Simulation summary

* tetragonal CaSrTe4 (space group P4/nbm), (100) surface plane, t_film = 3.4 Å: DFT-HSE06 calculated bandgap 1.6 eV
* trigonal As5Ga4In2P (space group P3m1), In-site Pb (next to 1 As and 3 P), 1 out of 8: PBEsol+D3 (remark: doubtful: the moment doesn't fit the electron count, so bands are partly filled on this k-mesh) calculated HOMO-LUMO energy gap ΔEHL 0.000 eV